| Formula | Space group | Theory | Atomisation energy per atom calculated with AFQMC [eV per atom] | Proportion of the cohesion energy arising from correlation effects [%] |
|---|---|---|---|---|
| chalcopyrite CaGeN2 | - | AFQMC on cohesion (with the RPA's size correction) | 4.659 | 47 |
| InSiAs | Imm2 | AFQMC on cohesion (with the RPA's size correction) | 3.57 | 47.1 |